Simulation summary

formula & space group & system & theory & remark & result \\
\hline
the reaction CH3N(C)CHCH(O)N(CH)CH3* → CH3N(C)CH(O)CHN(C)CH3* + H* on Co(0001) & - & - & optB88-vdW//rev-vdW-DF2 & not checked against measurements & reaction energy with each species adsorbed separately -0.61 eV \\
(CH₃)₃CNH on the Mo/Si-terminated (110) surface of tetragonal MoSi₂ & - & - & optB88-vdW//rev-vdW-DF2 & the same calculation in rev-vdW-DF2 missed its lab check & formation energy relative to CH₄(g), NH₃(g) and H₂(g) 1.57 eV \\
amorphous In-Ga-Zn oxide (In:Ga:Zn = 3:1:1) & - & O atom (bonded to 1 In, 1 Ga and 2 Zn at 1.95 to 2.13 Å), defect-free, quenched sample 1 & HSE06 on r2SCAN geometries & such values missed their lab check; a learned potential made the glass & ¹⁷O quadrupole coupling C_Q (eQV_zz/h) 2.11 MHz \\
amorphous InGaZnO₄ quenched at 3 K/ps & - & O atom (bonded to 3 In and 1 Zn; 2.85 Å from the defect) at interstitial H (charge -1; as H on metal; nearest metals Zn at 1.6 Å, Zn at 1.8 Å, Ga at 2.8 Å, Ga at 3.0 Å and In at 3.1 Å) & HSE06 on r2SCAN geometries & such values missed their lab check; a learned potential made the glass; usually not the lowest form at this charge & ¹⁷O quadrupole coupling C_Q (eQV_zz/h) 1.85 MHz \\
reaction MoCl₄(g) + 2/3 Al(CH₃)₃(g) → Mo(s) + 2/3 AlCl₃(g) + 2 CH₃Cl(g) & - & - & optB88-vdW//rev-vdW-DF2 & this method missed its lab check, putting depositions too far uphill & ΔEel for the reaction -0.96 eV; Gibbs free energy change at 200 °C for gaseous reactants and products each at 1 bar -1.26 eV; Gibbs free energy change at 300 °C for gaseous reactants and products each at 1 bar -1.33 eV; Gibbs free energy change at 400 °C for gaseous reactants and products each at 1 bar -1.39 eV \\
amorphous In-Ga oxide (In:Ga = 3:1) & - & O atom (bonded to 2 In and 1 Ga; to 3 In and 1 Ga without the defect; 3.45 Å from the defect) at an O vacancy (charge 0; the missing O was bonded to 3 In and 1 Ga; nearest metals In at 1.9 Å, In at 2.2 Å, In at 2.5 Å, Ga at 3.1 Å and Ga at 3.5 Å) & HSE06 on r2SCAN geometries & such values missed their lab check; a learned potential made the glass; it may ionize in a larger cell; includes a lasting rearrangement of the glass & ¹⁷O quadrupole coupling C_Q (eQV_zz/h) 4.66 MHz \\
AlI₂ + I⁻ channel of DEA to gaseous AlI₃ & - & - & ωB97M-V//ωB97X-D3(BJ) & not checked against measurements & 0 K thermochemical threshold energy 0.38 eV \\
monoclinic HfO₂ & P2₁/c, No. 14 & hydrogen interstitial neighboring the hydrogen interstitial, charge 0, atom: O with 3 Hf at 2.03 to 2.17 Å, 1.9 Å from the defect & HSE06 ΔSCF on r2SCAN geometries & such values missed their lab check & oxygen 1s core-electron binding energy minus its value at the same site in the defect-free lattice -0.14 eV; O 1s core-level binding energy shift relative to the average over O sites in the perfect crystal -0.40 eV \\
YF₃(010) surface & - & reaction Y(NMe2)2* + F* + HNMe2(g) → Y(NMe2)3* + HF(g) at a top Y atom (originally bonded to 8 F), cell area 1.66 nm² & r2SCAN+rVV10 & not checked against measurements; a state may be metastable & energy change on ligand uptake 3.40 eV \\
Ru(0001) (clean surface) & - & reaction [C4H7O]* + MoO2Cl2 → Cl* + [C4H7O]MoO2Cl* at a full inhibitor layer of butanal (bound by butanal → C4H7O* + ½ H2; 3.8 per nm²), 1.57 nm² supercell, gas pressure 10 Pa & transition-state theory on r2SCAN+rVV10 & not checked against measurements; from a constrained structure, not a true saddle; with estimated vibrations & log10 of the gross forward rate per site in s⁻¹ at 400 °C, not corrected for the reverse reaction 4.2 \\
monoclinic (P21/c) HfO2 with Y on 9.38% of the cation sites and P on 9.38% of the cation sites & - & stress-free, one quasi-random Hf26Y3P3O64 cell & HSE06 & - & mean static k value at fixed strain 17.7; lowest principal low-frequency permittivity at constant strain, electronic plus ionic 14.4; middle eigenvalue of the static dielectric tensor at fixed strain 15.6; highest principal static k value at fixed strain 23.1 \\
5-layer stack of GaS in AbbA CaaC AbbA CaaC AbbA stacking & - & atomic planes listed from the bottom, A/B/C for anions and a/b/c for cations & HSE06-D3(BJ) on r2SCAN+rVV10 geometries & not checked against measurements & potential step (top vacuum minus bottom vacuum) 0.0 mV; vertical 2D polarization (up is positive) 0.000 pC/m \\
ZrO₂ (polar orthorhombic Pca2₁) doped with Ca on 3.12% of the cation sublattice and charge-balanced by vacancies on 1.56% of O sites & - & single-domain (001) epitaxial film at +3% in-plane biaxial strain, single Zr₃₁CaO₆₃ SQS, 1 ∥ long axis, 3 ∥ polarization defined relative to the fluorite phase & LDA & not checked against measurements & elastic modulus C11 238 GPa; elastic modulus C22 338 GPa; elastic modulus C33 318 GPa; elastic modulus C23 103 GPa; elastic modulus C13 77 GPa; elastic modulus C12 65 GPa \\
a-Ga-Zn-O (cation ratio Ga:Zn = 5:1) & - & 13 O atoms (those within 4 Å of the defect) at interstitial H (charge -1; as H on metal; nearest metals Ga at 1.5 Å, Ga at 2.0 Å, Ga at 3.2 Å, Zn at 3.3 Å and Ga at 3.6 Å) & r²SCAN & not checked against measurements; a learned potential made the glass; usually not the lowest form at this charge; includes a lasting rearrangement of the glass; without the cell's charged background, about 0.2 eV higher per unit of positive charge & average defect-induced change in the initial-state O 1s binding energy of the same atoms -0.15 eV \\
a-InGaZnO (In:Ga:Zn = 3:1:2) & - & O atom (bonded to 3 In and 1 Zn; 3.00 Å from the defect) at an O vacancy holding one H (charge +1; as H on metal; the missing O was bonded to 3 In; nearest metals In at 2.0 Å, In at 2.0 Å, In at 2.2 Å, Ga at 3.5 Å and Zn at 3.7 Å) & HSE06 on r2SCAN geometries & such values missed their lab check; a learned potential made the glass; the sign means little, as η is near 1 & ¹⁷O quadrupole coupling C_Q (eQV_zz/h) 1.73 MHz \\
native copper oxide modeled as Cu₂O(100) with 5.6 bridging OH nm⁻² & - & tetrakis(dimethylamido)titanium adsorbed, supercell area of 1.43 nm² & rev-vdW-DF2//r2SCAN+rVV10 & not checked against measurements & adsorption energy for molecular (undissociated) adsorption, negative if favorable -0.90 eV \\
gas-phase dissociative ionization e⁻ + C3F8 → i-C3F7⁺ + F + 2 e⁻ & - & parent molecule: octafluoropropane & PBE0-D3(BJ)//ωB97X-D3(BJ) & - & 0 K thermochemical threshold energy 14.84 eV \\
(100)-oriented copper with 1.0 × 10¹⁴ chlorine atoms/cm² added to its bare surface & - & recoil ejection of Cl from the surface, outermost surface Cl, 4-fold coordinated to Cu, one run after a 3.771 eV kick straight out along the normal, lateral cell area 1.01 nm², 0 K & r2SCAN molecular dynamics & the fragment may still share charge with the slab where its flight was stopped & vertical rise Δz of Cl at 13.21 fs 0.58 angstrom; vertical rise Δz of Cl at 24.46 fs 1.03 angstrom; vertical rise Δz of Cl at 40.16 fs 1.56 angstrom; vertical rise Δz of Cl at 55.75 fs 2.00 angstrom; vertical rise Δz of Cl at 77.96 fs 2.53 angstrom \\
an adlayer of SiF on Si-terminated tetragonal WSi2(112) & - & 1.24 nm² cell & optB88-vdW//rev-vdW-DF2 & not checked against measurements; the surface itself rearranges; lies above a mixture of thinner and denser layers in rev-vdW-DF2 & E_f/adsorbate (mean) at 3.2 per nm², gas references HF, SiH₄ and H₂ -1.33 eV \\
Si2N2O & Cmc21 & vacancy of O next to a vacancy of Si, charge -2 & r²SCAN & such values missed their lab check; the frozen core may make Si's shifts 10 to 20% too large & Si 2p EB(defective) − EB(pristine) in the initial-state picture for an atom 2.8 Å from the defect centre 0.23 eV; Si 2p EB(defective) − EB(pristine) in the initial-state picture for an atom 3.0 Å from the defect centre -2.37 eV; ΔEB(Si 2p) relative to the perfect crystal (initial state, mean of 2 atoms 3.2 Å from the defect centre) -2.40 eV; ΔEB(Si 2p) relative to the perfect crystal (initial state, mean of 2 atoms 3.3 Å from the defect centre) -2.44 eV; Si 2p EB(defective) − EB(pristine) in the initial-state picture for an atom 3.5 Å from the defect centre -2.33 eV; Si 2p EB(defective) − EB(pristine) in the initial-state picture for an atom 3.8 Å from the defect centre -0.65 eV \\
gas-phase negative-ion formation process AlF + e⁻ → F⁻ + Al & - & - & ωB97M-V//ωB97X-D3(BJ) & not checked against measurements & 0 K thermochemical threshold energy 3.68 eV \\
reaction TiI4* + SiH3* → TiI3* + SiH3I* on Si-terminated TiSi(210) (axes b < c < a) & - & - & RPBE//rev-vdW-DF2 & close to its periodic image, so may depend on the cell's size & activation barrier from reactants adsorbed at infinite separation 0.57 eV \\
gas-phase dissociative ionization e⁻ + FeCpCl(CO) → FeCl(CO)⁺ + Cp + 2 e⁻ & - & - & PBE0-D3(BJ)//ωB97X-D3(BJ) & not checked against measurements; a ground state's spin is unsure & 0 K thermochemical threshold energy 10.58 eV \\
gas-phase dissociation GaF3(C2H4)⁺ (in loosely held pieces) → GaF3 + C2H4⁺ & - & - & ωB97M-V//ωB97X-D3(BJ) & not checked against measurements & reaction energy for dissociation at 0 K 0.49 eV \\
InP (F-43m) with Mg on 3.12% of the In sites (6.1×10²⁰ cm⁻³) & - & periodic array of neutral dopants, at the undoped r2SCAN+rVV10 lattice, no spin-orbit coupling & HSE06 on r2SCAN geometries & this method missed its lab check & optical bandgap increase with EF lowered rigidly in the undoped host bands to give the same hole count 0.337 eV; optical m* (undoped host, RBA, same hole density p) 0.496 mₑ; unscreened free-carrier plasma energy from rigid emptying of the undoped host's valence bands to the same hole concentration 1.31 eV \\
the aqueous cleavage of the Si-H bond of Si(GeH3)F2-H (a cluster model of SiGe) by HF & - & 3 further explicit waters, etchant at 1 mol/L, associative path & ωB97M-V/SMD//B3LYP-D4 & this method missed its lab check & Gibbs free energy of activation ΔG‡ at 25 °C for the greatest climb from the reactants or any previously reached minimum 56.1 kJ/mol; log10 of the Eyring rate constant per bond (s⁻¹) at 25 °C and 1 M etchant 3.0; common logarithm of the per-bond second-order rate constant k2 in L mol⁻¹ s⁻¹ (Eyring theory, 25 °C, infinite dilution) 3.0 \\
surface reaction CH₂CO_ads → CH₂_ads + CO_ads over Pt(111) & - & - & harmonic transition-state theory on rev-vdW-DF2 & this method missed its lab check on barriers & lg(k_fwd/s⁻¹) at 200 °C 3.7; lg(k_fwd/s⁻¹) at 300 °C 5.5; lg(k_fwd/s⁻¹) at 400 °C 6.7; log10 of the reverse reaction rate per site in s⁻¹ at unit coverages and 300 °C 1.1; log10 of the reactive sticking probability at 300 °C 0.0 \\
diffusion of the Ir self-interstitial in bulk IrAl & - & - & RPBE & the same calculation in r2SCAN missed its lab check & migration energy barrier 0.57 eV \\
BN & F-43m & Ga on B's site next to a vacancy of B, in the lowest form on its migration path & PBEsol & not checked against measurements & algebraically smallest eigenvalue of Pij, the elastic dipole tensor, in the -3 charge state with EF at the valence-band edge (positive if the crystal expands) 22.6 eV; middle principal elastic dipole moment at charge -3, Fermi level at VBM (sign convention: positive expands the crystal) 33.2 eV; maximum eigenvalue of the elastic dipole tensor Pij for q = -3 and EF = E_VBM (positive = expansive) 37.0 eV \\
B-doped zinc-blende AlN (8.33% of cations replaced) & - & zero external stress, random alloy modelled by one Al₄₄B₄N₄₈ SQS & r²SCAN & not checked against measurements & total energy difference with respect to the wurtzite phase 44.4 meV per formula unit \\
gaseous Ag(allyl) & - & - & PBE0-D3(BJ) & - & dipole moment of the molecule, μ 2.36 D; energy of the highest-lying occupied molecular orbital -5.59 eV; calculated ε_LUMO − ε_HOMO 3.50 eV; zero-point vibrational energy 181.3 kJ/mol; standard molar entropy at 298 K 322 J/(mol K); wavenumber of the strongest IR-active mode in the harmonic approximation 894 cm-1 \\
MgO & Fm-3m & Bi on Mg's site, charge +1, no free-carrier scattering & PBEsol (partly with r2SCAN force constants) + T-matrix and Boltzmann transport & the same calculation in r2SCAN missed its lab check on dopants that give free carriers; the defect's scattering is probably a little low & phonon thermal conductivity at 300 K and a defect density of 1 × 10¹⁷ cm⁻³ 54.2 W/m-K; phonon thermal conductivity at 300 K and a defect density of 1 × 10¹⁸ cm⁻³ 53.6 W/m-K; phonon thermal conductivity at 300 K and a defect density of 1 × 10¹⁹ cm⁻³ 49.3 W/m-K; lattice contribution to the thermal conductivity at 300 K with 1 × 10²⁰ defects per cm³ 32.7 W/m-K; phonon thermal conductivity at 300 K and a defect density of 1 × 10²¹ cm⁻³ 11.1 W/m-K \\